First-principles data

monoclinic Nb4VCrC2N4 (Cm), (100) in-plane biaxial strain of +3% by r2SCAN-L -> average DOS within approximately ±0.4 eV of the Fermi level 0.419 states/eV per atom
tetragonal ScNbSn (P4/nmm) by PBEsol -> average DOS within approximately ±0.4 eV of the Fermi level 0.805 states/eV per atom, max. Γ phonon freq. (computed cell) 235.4 cm⁻¹
orthorhombic TiNb2Al9 (Fmmm), at a pressure of 10 GPa by PBEsol -> average DOS within approximately ±0.4 eV of the Fermi level 0.271 states/eV per atom
WMo (P21/m) by LDA -> average DOS within approximately ±0.4 eV of the Fermi level 0.591 states/eV per atom
monoclinic Ti3VCr2N6 (C2/m) by r2SCAN+rVV10 -> average DOS within approximately ±0.4 eV of the Fermi level 0.427 states/eV per atom, spin polarization ratio near the Fermi energy 9.79 %, largest atomic spin magnetic moment 2.380 μB
ZrTiZnN (P2/m) by HISS -> average DOS within approximately ±0.4 eV of the Fermi level 0.345 states/eV per atom, max. Γ phonon freq. (computed cell) 625.8 cm⁻¹
AuAsS (Pnma) by vdW-DF-cx -> average DOS within approximately ±0.4 eV of the Fermi level 0.138 states/eV per atom
hexagonal TaAu2 (P6/mmm) by HSE06 -> average DOS within approximately ±0.4 eV of the Fermi level 0.235 states/eV per atom, max. Γ phonon freq. (computed cell) 178.1 cm⁻¹
triclinic Ta3CrMo2Co3Pt3 (P-1) by PBEsol -> average DOS within approximately ±0.4 eV of the Fermi level 0.810 states/eV per atom, spin polarization ratio near the Fermi energy 4.40 %, Hill shear modulus 134.2 GPa, Young's modulus (Voigt–Reuss–Hill average) 344.3 GPa, max. Γ phonon freq. (computed cell) 269.8 cm⁻¹, largest atomic spin magnetic moment 0.887 μB
orthorhombic Ti2Au2InGa3 (Fmmm) by r2SCAN+SOC -> average DOS within approximately ±0.4 eV of the Fermi level 0.470 states/eV per atom, energy of mixing ΔE_mix (reference states: TiAuIn2 and TiAuGa2, both in space group P4/mmm) 30.46 meV per atom
orthorhombic LiNi2P2 (Fmmm) by HSE06 -> average DOS within approximately ±0.4 eV of the Fermi level 0.357 states/eV per atom
orthorhombic Hf3Zr2TiSn2 (Fmmm) by PBEsol -> average DOS within approximately ±0.4 eV of the Fermi level 1.164 states/eV per atom, Hill shear modulus 41.21 GPa, Young's modulus (Voigt–Reuss–Hill average) 110.5 GPa, max. Γ phonon freq. (computed cell) 192.4 cm⁻¹, energy of mixing ΔE_mix (reference states: Zr5TiSn2 and Hf5TiSn2, both in space group I4/mmm) 1.341 meV per atom, Poisson's ratio (Hill) 0.340
9R-BaRuO3 (R-3m), -0.8% uniaxial strain along [0001] by r2SCAN+SOC -> average DOS within approximately ±0.4 eV of the Fermi level 0.585 states/eV per atom, E_strain 0.599 meV per atom, uniaxial tensile stress (negative in compression) -1.799 GPa
GeSi9C2 (Pmm2), +2.4% uniaxial strain along [100] by rev-vdW-DF2 -> average DOS within approximately ±0.4 eV of the Fermi level 0.045 states/eV per atom
Zr3ScSb2 (P-4m2) by r2SCAN -> average DOS within approximately ±0.4 eV of the Fermi level 0.772 states/eV per atom, max. Γ phonon freq. (computed cell) 288.7 cm⁻¹, energy of mixing ΔE_mix (reference states: Sc2Sb and Zr2Sb, both in space group P4/nmm) 56.15 meV per atom
rhombohedral CaGeIn4S8 (R3m) by AM05 -> average DOS within approximately ±0.4 eV of the Fermi level 0.137 states/eV per atom
hexagonal InNiSe2 (P-6m2) by SOGGA (remark: doubtful) -> average DOS within approximately ±0.4 eV of the Fermi level 0.724 states/eV per atom
monoclinic Ta4V4Al3Sn (P2/m) by PBEsol -> average DOS within approximately ±0.4 eV of the Fermi level 0.831 states/eV per atom, Hill shear modulus 99.95 GPa, Young's modulus (Voigt–Reuss–Hill average) 253.5 GPa, max. Γ phonon freq. (computed cell) 510.2 cm⁻¹, energy of mixing ΔE_mix (reference states: TaVSn and TaVAl, both in space group Imma) -11.89 meV per atom, Poisson's ratio (Hill) 0.268
orthorhombic BaZnGe (Cmcm) by HSE06 -> average DOS within approximately ±0.4 eV of the Fermi level 0.174 states/eV per atom
orthorhombic ZrIBr2 (Ama2) by OFR2 -> average DOS within approximately ±0.4 eV of the Fermi level 0.649 states/eV per atom
monoclinic CuScBiCrO6 (Cm) by r2SCAN+rVV10 -> average DOS within approximately ±0.4 eV of the Fermi level 0.198 states/eV per atom, spin polarization ratio near the Fermi energy 96.92 %, largest atomic spin magnetic moment 1.948 μB
tetragonal SrCuH4 (I4/mcm) by HSE06 -> average DOS within approximately ±0.4 eV of the Fermi level 0.294 states/eV per atom
tetragonal Pt2Co4AlGa5 (I4/mmm) by HSE06 -> average DOS within approximately ±0.4 eV of the Fermi level 0.206 states/eV per atom
monoclinic YB (P2_1/m) by r2SCAN+D3(BJ) -> average DOS within approximately ±0.4 eV of the Fermi level 0.608 states/eV per atom
Ge2Si3C2 (R3m), at 6 GPa by PBEsol -> average DOS within approximately ±0.4 eV of the Fermi level 0.186 states/eV per atom
monoclinic AgAuNi10 (C2/m) by HSE06 (remark: doubtful: the cell isn't fully relaxed) -> average DOS within approximately ±0.4 eV of the Fermi level 0.294 states/eV per atom, spin polarization ratio near the Fermi energy -25.27 %, largest atomic spin magnetic moment 1.061 μB, energy of mixing ΔE_mix (reference states: AuNi5 and AgNi5, both in space group Cmmm) 8.739 meV per atom
monoclinic WMo3 (C2/m) by HSE03 -> average DOS within approximately ±0.4 eV of the Fermi level 0.464 states/eV per atom
La3Te2S (C2/m) by BEEF-vdW -> average DOS within approximately ±0.4 eV of the Fermi level 0.828 states/eV per atom
orthorhombic HfZr5AuSn (Pmm2) by r2SCAN+SOC -> average DOS within approximately ±0.4 eV of the Fermi level 0.795 states/eV per atom
MgRuO4 (Pnc2), +1.6% biaxial strain in the (001) plane by r2SCAN-L -> average DOS within approximately ±0.4 eV of the Fermi level 0.665 states/eV per atom, E_strain 3.638 meV per atom, average in-plane stress (tensile positive) 3.670 GPa
tetragonal Mg2Sc2Zn (I4/mmm) by r2SCAN+rVV10 -> average DOS within approximately ±0.4 eV of the Fermi level 0.767 states/eV per atom
monoclinic AuAg2 (C2/m) by HSE06 -> average DOS within approximately ±0.4 eV of the Fermi level 0.221 states/eV per atom